Simulation summary

Task: estimate the r²SCAN+D3(BJ) result for monoclinic In3GaSe3S (Cm, #8) (6 GPa).
Answer: a-axis length 15.64 angstrom, cell length b 3.783 angstrom, unit cell dimension c 6.562 angstrom, D_calc 5.896 g cm⁻³, ⟨dNN⟩ 2.477 angstrom and minimum first-shell distance around Ga 2.405 angstrom

Task: estimate the r²SCAN result for tetragonal Ag3CuAl4 (P4/mmm, #123) (remark: without LO-TO splitting).
Answer: highest-frequency Γ mode without LO–TO splitting 257 cm-1